Computed values

Formula, Symmetry, Functional, MLIP atomic volume at 300 K with phonon contributions [Å³ per atom]
CeCoRe, Imma, "a learned potential, at 300 K with vibrations, on a structure that the potential relaxed and DFT didn't", 17.25
N2NbTa, P-6m2, "a learned potential, at 300 K with vibrations, on a structure that the potential relaxed and DFT didn't", 10.69
AsCoMn, F-43m, "a learned potential, at 300 K with vibrations, on a structure that the potential relaxed and DFT didn't", 14.34
O6SbSnY, P312, "a learned potential, at 300 K with vibrations, on a structure that the potential relaxed and DFT didn't", 12.93